Computed values

A Sn<sub>Si</sub> center in 3C-silicon carbide (F-43m, cubic) (neutral) was studied in HSE06 (partly with r2SCAN force constants) + T-matrix and Boltzmann transport (remark: the same calculation in r2SCAN missed its lab check; may not be converged in the phonon mesh; from a small supercell, whose images affect the defect strongly), where its κ<sub>L</sub> at 300 K with 1 × 10¹⁷ defects/cm³ equals 536 W m-1 K-1, its κ<sub>ph</sub> (T = 300 K, n<sub>def</sub> = 1 × 10¹⁸ cm⁻³) equals 503 W m-1 K-1, its lattice thermal conductivity κ<sub>l</sub> (300 K, 1e19 defects/cm³) equals 397 W m-1 K-1 and its 300 K lattice thermal conductivity at a defect density of 1E20 cm-3 equals 215 W m-1 K-1.